Computed values

[r²SCAN] W3MnB3 in Cmcm: magnitude of ms(Mn) with SOC = 1.85 μB, total spin moment (SOC included) = 1.89 μB per formula unit
[r²SCAN shifted to the HSE06 gap with spin–orbit coupling] CaBi2S4 (calcium bismuth sulfide) in Cmcm: computed absorption onset energy minus bandgap = 0.15 eV, absorption threshold for vertical transitions at α = 10 μm⁻¹ = 1.78 eV, direct optical absorption coefficient α at λ = 589 nm = 20 per μm, ideal solar cell efficiency η (thickness L = 0.5 μm, direct absorption) = 23.7 %
[r²SCAN+rVV10] C4H8N2O6U in C2/c: mean N Bader volume = 12.3 Å3, mean H Bader volume = 5.1 Å3, mean U Bader volume = 14.7 Å3, mean C Bader volume = 8.1 Å3, mean O Bader volume = 14.7 Å3
[r²SCAN] SrRh2F11 (strontium rhodium fluoride) in I4/mcm: cell volume per atom = 15.2 Å³/atom
[r²SCAN+U] CrSbO4 (chromium antimonate) in Cmmm: NN Sb–O separation = 1.95 Å, NN Cr–O separation = 1.98 Å
[HSE] MgAg4As2 (magnesium silver arsenide) in R-3m: computed electronic band gap = 0.00 eV
[r²SCAN] HfNiSi2 (hafnium nickel silicide) in Immm: mean Hf Bader volume = 13.3 Å3, mean Ni Bader volume = 12.1 Å3, mean Si Bader volume = 15.3 Å3
[r²SCAN+rVV10] Bi2Sn3Te6 (bismuth tin telluride) in R-3m: elastic stiffness constant C11 = 77.2 GPa, elastic stiffness constant C12 = 18.8 GPa, elastic stiffness constant C13 = 24.3 GPa, elastic stiffness constant C33 = 44.6 GPa, elastic stiffness constant C44 = 30.5 GPa, elastic stiffness constant C14 = -14.9 GPa